Calculated properties

HSE run on ordered Sn0.125Ge0.875 [Pm, #6] finished: DOS within ~0.4 eV of EF = 0.027 states/eV per atom
HSE run on Mo2GaC [R3m], N substituting for C, 1 in 7 finished: DOS within ~0.4 eV of EF = 0.436 states/eV per atom
mBEEF run on Mg2RhAu [P4/mmm, #123], neutral Mg(Rh) center, supercell size: 32 atoms finished: DOS within ~0.4 eV of EF = 0.292 states/eV per atom
HSE run on Hf4In2BN [P-3m1], Pb substituting for In, 1 in 8 finished: DOS within ~0.4 eV of EF = 0.292 states/eV per atom
optB88-vdW run on Hf5Te4 [I4/m, #87], W(Hf) center (13-fold site), 1/15 substitution finished: DOS within ~0.4 eV of EF = 0.521 states/eV per atom
GGA-PBEsol run on NbV2Mo [P4/mmm], neutral Nb-on-Mo antisite, 32-atom cell finished: DOS within ~0.4 eV of EF = 1.280 states/eV per atom
LDA run on Rh2O3(II)-type iron(III) oxide finished: DOS within ~0.4 eV of EF = 1.410 states/eV per atom, spin polarization P close to the Fermi level = -32.62 %, largest atomic spin magnetic moment = 3.002 μB [measured: Fe2O3 (α, R-3c): ordered moment 4.9 μB (for Fe)]
HSE12s run on ZrCuGa [Imm2, #44] finished: DOS within ~0.4 eV of EF = 0.512 states/eV per atom
optB88-vdW run on LaYPd5Ga2 [P4/mmm, #123], Si(Ga) center, 1/8 substitution finished: DOS within ~0.4 eV of EF = 0.498 states/eV per atom
r²SCAN+SOC run on BaAuAl6 [P4/mmm, #123], Sn(Al) center (5-fold site), 1/24 substitution finished: DOS within ~0.4 eV of EF = 0.239 states/eV per atom
HSE run on Nb4Mo3Ru7 [P2/m, #10] finished: DOS within ~0.4 eV of EF = 0.408 states/eV per atom
LDA run on Ti2TaMo6 [C2/m], neutral Mo vacancy (14-fold site), 27-atom cell finished: DOS within ~0.4 eV of EF = 0.984 states/eV per atom
r²SCAN+SOC run on La6GeP2Te3 [P-1, #2], neutral V(La) center (next to 2 Ge, 1 P and 3 Te), supercell size: 36 atoms (remark: doubtful: the average over energy may be far from the value at the Fermi level itself, and can even change the other way) finished: DOS within ~0.4 eV of EF = 0.329 states/eV per atom
SG4 run on ordered Hf1.5Zr0.5N [P-3m1, #164] finished: DOS within ~0.4 eV of EF = 0.671 states/eV per atom
r²SCAN run on Hf2Ta2C3 [R3m, #160], neutral Hf(i) center, supercell size: 28 atoms (remark: doubtful: the average over energy may be far from the value at the Fermi level itself, and can even change the other way) finished: DOS within ~0.4 eV of EF = 0.396 states/eV per atom
OFR2 run on Zr3Ge [I-4], Nb substituting for Zr (13-fold site), 8.33% Nb finished: DOS within ~0.4 eV of EF = 0.941 states/eV per atom
r²SCAN run on Zr2TiN2 [C2/m], neutral Zr vacancy (4-fold site), 30-atom cell finished: DOS within ~0.4 eV of EF = 0.435 states/eV per atom
GGA-PBEsol run on Pt3AgCu8 [C2/m, #12] finished: DOS within ~0.4 eV of EF = 0.446 states/eV per atom, Voigt–Reuss–Hill shear modulus = 57.52 GPa, Young's modulus E in the Hill approximation = 156.9 GPa, Poisson's ratio (Hill) = 0.364, longitudinal sound velocity vl (polycrystalline) = 4.547 km/s, aggregate shear-wave velocity VS = 2.102 km/s
r²SCAN+rVV10 run on LaYMo2O8 [I-4m2] finished: DOS within ~0.4 eV of EF = 0.306 states/eV per atom, spin polarization P close to the Fermi level = 95.03 %, largest atomic spin magnetic moment = 0.530 μB
HSE12 run on LaScAgGa [F-43m, #216], neutral Sc(La) center, supercell size: 32 atoms finished: DOS within ~0.4 eV of EF = 0.500 states/eV per atom
GGA-PBEsol run on SrAuCuSi2 [I-4m2, #119], Ni(Cu) center, 1/5 substitution finished: DOS within ~0.4 eV of EF = 0.370 states/eV per atom
GGA-PBEsol run on Ti4Pt3 [R-3, #148], Mn(Ti) center (site 2 of 3), 1/16 substitution finished: DOS within ~0.4 eV of EF = 0.973 states/eV per atom, spin polarization P close to the Fermi level = 0.73 %, net magnetic moment of the simulation cell (spin only) = 0.470 μB, largest atomic spin magnetic moment = 1.428 μB
optB86b-vdW run on Ti4GeN3 [P63/mmc] finished: DOS within ~0.4 eV of EF = 0.472 states/eV per atom
GGA-PBEsol run on Rh3Ni5 [Cmmm] finished: DOS within ~0.4 eV of EF = 1.819 states/eV per atom, spin polarization P close to the Fermi level = -8.66 %, largest atomic spin magnetic moment = 0.365 μB
LDA run on ordered Sc2S0.5Se2.5 [C2/m, #12], neutral S(Se) center (site 1 of 3), supercell size: 30 atoms finished: DOS within ~0.4 eV of EF = 0.187 states/eV per atom
HSE06+D3(BJ) run on 4Hb-tantalum disulfide, Gd(Ta) center (site 2 of 2), 25% Gd substitution (remark: doubtful: the cells may be in different spin or electronic states, so their differences needn't come from the stated change) finished: DOS within ~0.4 eV of EF = 0.390 states/eV per atom, spin polarization P close to the Fermi level = 36.18 %, net magnetic moment of the simulation cell (spin only) = 5.526 μB
GAM run on Sc3MnAl3Si2 [P31m, #157] (remark: not the ground state) finished: DOS within ~0.4 eV of EF = 0.578 states/eV per atom, spin polarization P close to the Fermi level = -30.90 %, largest atomic spin magnetic moment = 3.035 μB
rev-vdW-DF2 run on TaMoN [P4/nmm, #129], As(N) center, 12.5% As substitution finished: DOS within ~0.4 eV of EF = 0.270 states/eV per atom
HSE run on RbEuO2 [R-3m, #166], neutral V(Rb) center, supercell size: 28 atoms finished: DOS within ~0.4 eV of EF = 0.174 states/eV per atom, spin polarization P close to the Fermi level = 97.57 %, net magnetic moment of the simulation cell (spin only) = 41 μB, largest atomic spin magnetic moment = 5.979 μB
HISS run on YAg9Bi2 [C2/m, #12], neutral Y(Ag) center (site 1 of 3), supercell size: 36 atoms finished: DOS within ~0.4 eV of EF = 0.372 states/eV per atom
WC run on tungsten digermanide (WGe2) [Cmcm, #63] finished: DOS within ~0.4 eV of EF = 0.391 states/eV per atom
r²SCAN run on Nb2V2C3 [R3m] finished: DOS within ~0.4 eV of EF = 0.553 states/eV per atom